{"formula": "NiRuSn4", "sg": "I4/mcm", "case": "Mössbauer signal from 119Sn nuclei", "xc": "r2SCAN", "Sn Mössbauer shift δ (w.r.t. CaSnO3 or SnO2) [mm/s]": 1.96, "nuclear quadrupole splitting of Sn [mm/s]": 0.83, "EFG tensor eigenvalue V_zz for Sn [×10²¹ V/m²]": -9.22, "Sn-site field-gradient asymmetry parameter": 0.76}
{"formula": "Tl2ZnMnF6", "sg": "Fm-3m", "xc": "r2SCAN+U", "Mn 3d orbital occupancy per atom": 5.1, "band center ε_3d − E_VBM of occupied Mn states [eV]": -1.91, "F 2p orbital occupancy per atom": 5.7, "band center ε_2p − E_VBM of occupied F states [eV]": -4.12}